First-principles data

Compound; Symmetry; Method; DOS near EF (about ±0.4 eV) [states/eV per atom]
Co6Al5Ga3; Pm; r2SCAN; 0.667